CuAl [P4/mmm] was studied in r²SCAN, where its (ρλ)_ab equals 10.62 10⁻¹⁶ Ω m² and its ρλ product along [001] equals 7.459 10⁻¹⁶ Ω m².